We ran B3LYP on Sr15Cu32MgO32 (P-4m2) and found that its magnetic moment is 0.00 μB/atom.
When Hg4SnSe6 (C222) is calculated with r2SCAN+rVV10, the magnetic moment is 0.00 μB/atom.
We ran r2SCAN+rVV10 on SnGe3Se4 (Pm) and found that its magnetic moment is 0.00 μB/atom.
When Al3LiK6Ge2O12 (P1) is calculated with r2SCAN, the magnetic moment is 0.00 μB/atom.